Calculations on the In$_5$NP$_2$As$_2$ (010) surface in Cm (8.2 Å thick) with r²SCAN yield an electron affinity (EA) of 4.16 eV. Calculations on Mn$_2$Rh$_3$Sb in P-3m1 with GGA-PBEsol yield an average DOS within approximately ±0.2 eV of the Fermi level of 0.615 states/eV per atom, a near-E$_F$ spin polarization of -3.40 %, an isotropic shear modulus μ (Hill approximation) of 35.32 GPa, an E$_{VRH}$ of 99.95 GPa, a C11 of 303.9 GPa and a C12 of 153.4 GPa. With GGA-PBEsol, we obtain for the Ta$_4$FeCo (100) surface in I422 (12.1 Å thick) an average DOS within approximately ±0.2 eV of the Fermi level of 1.104 states/eV per atom. Calculations on the PbSn$_4$S$_5$ (100) surface in I4 (13.7 Å thick) with GGA-PBEsol yield an electron affinity (EA) of 3.80 eV.